Computed values

[MACE-MPA-0 (machine-learned potential)] CoSnNi6 (P4/mmm): formation energy = -0.06 eV per atom
[DFT (PBEsol)] Ta3Co3Cu4 (P3m1): formation energy = 0.29 eV per atom
[PET-OMat-S (machine-learned potential)] CdSn2Se2Te (I4/mmm): formation energy = -0.39 eV per atom
[MACE-MPA-0+D3(BJ) (machine-learned potential)] Mg2SO4 (P2/c): formation energy = -1.77 eV per atom
[DFT (PBEsol)] Mn3Hg3S4Te2 (P3m1): formation energy = -0.17 eV per atom
[r²SCAN-L] LaAg5Te4 (C2/m): formation energy = -0.47 eV per atom
[DFT (PBEsol)] Ti2Fe7 (Fmmm): formation energy = -0.17 eV per atom
[DFT (r2SCAN)] Mg3HfTi2Ni6 (Cmmm): formation energy = -0.30 eV per atom
[DFT (PBEsol)] UPS (I4/mmm): formation energy = -1.20 eV per atom
[DFT (LDA)] MgAu2SiSe4 (I-42m): formation energy = -0.28 eV per atom
[DFT (PBEsol)] TlBiCl6 (R-3m): formation energy = -0.62 eV per atom
[hybrid DFT (HSE06)] ordered Cs0.25Rb0.75GdO2 (R-3m): formation energy = -2.65 eV per atom
[WC] ReFeCoGe (F-43m): formation energy = 0.19 eV per atom
[AM05] YZnIn (P63/mmc) (remark: doubtful: it includes the strain energy of another functional's geometry): formation energy = -0.49 eV per atom
[DFT (PBEsol)] Li2Tl2SiS6 (Cc): formation energy = -0.68 eV per atom
[mBEEF] InAl2P2Sb (Cm) (remark: doubtful: it includes the strain energy of another functional's geometry): formation energy = -0.45 eV per atom
[vdW-DF-cx] Pt4CuAl3 (P2/m): formation energy = -0.81 eV per atom
[DFT (r2SCAN)] Ir7GeSi6 (P4/mmm) (remark: doubtful: it includes the strain energy of another functional's geometry): formation energy = -0.27 eV per atom
[WC] TaAg (P4/nmm) (remark: doubtful: it includes the strain energy of another functional's geometry): formation energy = 0.26 eV per atom
[rSCAN] Zr8C4O (P-4m2) (remark: doubtful: it includes the strain energy of another functional's geometry): formation energy = -1.13 eV per atom
[DFT (PBEsol)] Hf2Nb3RuN6 (Amm2): formation energy = -1.09 eV per atom
[DFT (LDA)] ScBiO3 (C2/m) (remark: doubtful: it includes the strain energy of another functional's geometry): formation energy = -2.67 eV per atom
[mBEEF] VCu2 (Cmcm) (remark: doubtful: it includes the strain energy of another functional's geometry): formation energy = 0.13 eV per atom
[LAK] TiPtAl (P63/mmc): formation energy = -0.97 eV per atom